Computed values

HfZrO4 in Pc, Rh on Hf's site, polar orthorhombic phase, Hf and Zr in alternate (001) planes, charge -3, atom: Rh with 4 O at 2.00 to 2.08 Å and 2 Zr at 2.74 to 2.85 Å, part of the defect by HSE06 ΔSCF on r2SCAN geometries (remark: such values missed their lab check, which had only other elements) => Rh 3d BE shift referenced to the rhodium-on-hafnium defect with charge -1 -2.98 eV